Calculated properties

With r²SCAN+rVV10, we obtain for the reaction AsH2* → AsH* + H* (decomposition of an adsorbed fragment; the group's H moves to a surface P atom that is three or more bonds from its site) at two bonded surface atoms (In-AsH2 and P-H) on otherwise clean InP(110) surface (periodic surface cell, 1.47 nm²) a d(H–P) at the TS (bond formed) of 1.72 Å, a R(As-H) in the transition-state geometry, bond broken of 1.82 Å and a lower bound on ν‡ (imaginary mode, absolute value) of 679 1/cm.